compound & space group & method & remark & result \\
\hline
SmMoO3 & Pnma & r2SCAN+U & 4f levels left out & calculated bandgap energy 3.04 eV \\
Li7Sn & R-3m & PBE & - & E_f -0.21 eV atom⁻¹ \\
Lu10O11(SeO3)4 & No. 15 & HSE06 & - & E_f -2.75 eV atom⁻¹ \\
BaMg & No. 63 & PBE & - & calculated density 3.10 g/cm³; E_compound − E_competing phases 56 meV/atom; cohesive energy per atom 1.70 eV atom⁻¹; total density of states (TDOS) at EF 0.99 per eV per atom \\